Simulation summary

r2SCAN with hybrid band edges gives amorphous Al0.5In0.5O1.29N0.14 on GaN (remark: a learned potential made the glass) a ΔE$_{v}$ (hole barrier) of 0.738 eV.
r²SCAN gives Sc in place of Ni at the interface of NiSi2(001) on Si(001) (1.69×10¹⁴ per cm²) (remark: another sort of site lies lower; the Fermi level reaches a band edge; a lone dopant may differ; an idealized interface; this method failed its lab check) an electron Schottky barrier height shift, doped minus undoped of -0.22 eV.
r2SCAN+rVV10 gives the calcium fluoride (110)/yttrium(0001) interface an interface spacing of 2.55 Å.
r2SCAN+rVV10 with HSE06 band edges gives Pm-3m LaPb3(111) on P63mc CdBr2(0001) [4H polytype] (remark: this method failed a lab check: a barrier's change between two metals on one substrate) an n-type Schottky barrier of 0.03 eV and a p-type Schottky barrier of 3.86 eV.
r2SCAN with HSE06 band edges predicts that crystalline Hf$_{3}$TiC$_{4}$ in contact with a-ZrO$_{2}$, with 2 interfacial O atoms per nm² (remark: a learned potential made the glass; doubtful) has a p-type Schottky barrier of 4.32 eV.
r²SCAN predicts that interfacial Zn_Ga in ZrB$_{2}$(0001)/GaN(0001) (0.71·10¹⁴ at./cm²) (remark: an idealized interface; this method failed its lab check on Si and Ge) has an electron Schottky barrier height shift, doped minus undoped of 0.00 eV.
r2SCAN+rVV10 with HSE06 band edges predicts that the antimonene monolayer/nickel disilicide (110) interface (remark: this method failed a lab check: a barrier's change between two contacts, against spectra) has an n-type Schottky barrier of 0.725 eV and a p-type Schottky barrier of 0.745 eV.
r2SCAN with HSE06's opening predicts that amorphous SiO$_{2}$/predominantly crystalline HfO$_{2}$ with an oxide layer of 75% zirconium and 25% mercury (remark: a learned potential made the glass) has a calculated slab E$_{g}$ of 3.809 eV.
r2SCAN with HSE06 band edges gives largely disordered LuPt in contact with a-Al$_{2}$O$_{3}$, with 2 interfacial O atoms per nm² (remark: a learned potential made the glass; doubtful) a p-type Schottky barrier of 4.889 eV.
r2SCAN+rVV10 gives Pd(111) on CaMoO4(001) (scheelite structure) (remark: this method failed a lab check: a work of adhesion's change between two substrates) an ideal work of separation (W$_{sep}$) of 0.83 J/m^2, an effective work of adhesion min(W$_{sep}$, 2γ_metal) of 0.83 J/m^2 and an equilibrium wetting angle θ$_{eq}$ of 124 deg.
r2SCAN+rVV10 with HSE06 band edges predicts that the α-silicon nitride-type silicon nitride (10$\bar{1}$0)/niobium(110) interface has an n-type Schottky barrier of 3.60 eV.
r2SCAN+rVV10 predicts that Na(110) on VN(001) (rock salt structure) has an ideal work of separation (W$_{sep}$) of 0.90 J/m^2, an effective work of adhesion min(W$_{sep}$, 2γ_metal) of 0.53 J/m^2, an equilibrium wetting angle θ$_{eq}$ of 0 deg and an interface spacing of 2.34 Å.
HSE06 + SOC gives the In$_{0.125}$Al$_{0.3125}$Ga$_{0.5625}$Sb/Al$_{x}$Ga$_{1-x}$Sb (x = 0.375) heterojunction (substrate: GaSb(110)) a conduction-band edge of Al$_{0.375}$Ga$_{0.625}$Sb above that of In$_{0.125}$Al$_{0.3125}$Ga$_{0.5625}$Sb of 0.054 eV, a valence-band edge of In$_{0.125}$Al$_{0.3125}$Ga$_{0.5625}$Sb above that of Al$_{0.375}$Ga$_{0.625}$Sb of 0.092 eV, a calculated energy gap of In$_{0.125}$Al$_{0.3125}$Ga$_{0.5625}$Sb of 0.901 eV and a calculated energy gap of Al$_{0.375}$Ga$_{0.625}$Sb of 1.047 eV.
r2SCAN+rVV10 with HSE06 band edges gives the antimony telluride monolayer/vanadium diselenide interface (remark: this method failed a lab check: a barrier's change between two contacts, against spectra) an n-type Schottky barrier of 0.424 eV and a p-type Schottky barrier of 0.31 eV.
r2SCAN+rVV10 gives P4/mbm Ta3B2(100) on I4/mmm La2O2Te(101) (remark: this method failed a lab check: work of separation) a separation work of 1.75 J/m^2.
r²SCAN gives a Ti$_{5}$Sn$_{3}$/3C-SiC(110) Schottky junction an areal energy density of the interface of 1.10 J/m^2.
r2SCAN+rVV10 with HSE06 band edges predicts that the tetragonal InGaAs$_{2}$(100) [zincblende (110)]/chalcopyrite copper aluminum ditelluride (110) heterojunction (remark: not checked against measurements) has a valence-band edge of InGaAs$_{2}$ above that of CuAlTe$_{2}$ of 0.14 eV and a conduction-band edge of InGaAs$_{2}$ above that of CuAlTe$_{2}$ of -1.41 eV.
r2SCAN+rVV10 predicts that trigonal tantalum hemicarbide (01$\bar{1}$1) grown on orthorhombic tin sesquisulfide (001) has a smallest cross-interface atomic separation of 2.40 Å and a dipole potential step across the interface of -0.59 eV.
r2SCAN+rVV10 with HSE06 band edges predicts that Pnma Sn2S3(001) on C2/c CaAl4O7(100) has a valence-band edge of Sn$_{2}$S$_{3}$ above that of CaAl$_{4}$O$_{7}$ of 3.33 eV and a conduction-band edge of Sn$_{2}$S$_{3}$ above that of CaAl$_{4}$O$_{7}$ of -1.33 eV.
HSE06 predicts that P-4m2 AlInP2(112) [zincblende (110)] on I-42d ZnGeAs2(110), fit 2 (remark: not checked against measurements) has a valence-band edge of AlInP$_{2}$ above that of ZnGeAs$_{2}$ of -0.69 eV and a conduction-band edge of AlInP$_{2}$ above that of ZnGeAs$_{2}$ of 0.45 eV.
r²SCAN predicts that a hafnium digermanide/gallium antimonide (100) Schottky junction has an areal energy density of the interface of 0.68 J/m^2.
r2SCAN with HSE06 band edges predicts that La$_{3}$Cd in contact with a-ZrO$_{2}$ (remark: a learned potential made the glass; doubtful) has a p-type Schottky barrier of 4.32 eV.
r2SCAN+rVV10 predicts that trigonal IrGe$_{4}$(10$\bar{1}$1) grown on tetragonal AlGaAs$_{2}$(100) [zincblende (110)] (remark: this method failed a lab check: work of separation) has a separation work of 1.07 J/m^2.
r2SCAN+rVV10 gives the C54-type titanium disilicide (001)/CuZn(110) interface an ideal work of separation (W$_{sep}$) of 2.82 J/m^2, an effective work of adhesion min(W$_{sep}$, 2γ_metal) of 2.82 J/m^2, an equilibrium wetting angle θ$_{eq}$ of 42 deg and an interface spacing of 2.11 Å.
r²SCAN gives crystalline Ta$_{3}$TiN$_{4}$ in contact with a-Al$_{2}$O$_{3}$, with 4.5 interfacial O atoms per nm² (remark: a learned potential made the glass) a metal work function after separation from the dielectric of 5.938 eV.
r2SCAN with HSE06 band edges gives an ytterbium/cadmium telluride (001) Schottky junction (remark: this method failed a lab check: a barrier's change between two contacts on one III–V crystal; this method failed a lab check: a barrier's change between two nitrides or other such compounds on Si or Ge) an n-type Schottky barrier of -0.42 eV and a p-type Schottky barrier of 1.66 eV.
r2SCAN with hybrid band edges predicts that silicon with an a-Ge$_{2}$Sc$_{2}$O$_{7}$ overlayer (remark: a learned potential made the glass; this method failed its lab check) has a ΔE$_{c}$ (Ge$_{2}$Sc$_{2}$O$_{7}$ relative to Si) of 1.202 eV and a ΔE$_{v}$ (hole barrier) of 3.672 eV.
r²SCAN predicts that a cobalt disilicide/zinc sulfide (001) Schottky junction has an areal energy density of the interface of 1.18 J/m^2.
r2SCAN+rVV10 with HSE06 band edges gives the 4H silicon carbide (10$\bar{1}$0)/cubic xenon(100) heterojunction a valence-band edge of SiC above that of Xe of 1.94 eV and a conduction-band edge of SiC above that of Xe of -1.88 eV.
r²SCAN predicts that a Zr$_{2}$Cu/β-Ga$_{2}$O$_{3}$(010) Schottky junction has an areal energy density of the interface of -2.96 J/m^2.
r2SCAN+rVV10 gives cubic lanthanum aluminate (100) grown on cubic copper niobium sulfide (100) a separation work of 1.21 J/m^2, a smallest cross-interface atomic separation of 2.03 Å and a dipole potential step across the interface of -1.88 eV.
HSE06 + SOC gives GaAs0.125Sb0.875/InAs on In0.75Al0.25As(110) a conduction-band edge of InAs above that of GaAs$_{0.125}$Sb$_{0.875}$ of -0.828 eV, a valence-band edge of GaAs$_{0.125}$Sb$_{0.875}$ above that of InAs of 0.547 eV, a calculated energy gap of GaAs$_{0.125}$Sb$_{0.875}$ of 0.642 eV and a calculated energy gap of InAs of 0.361 eV.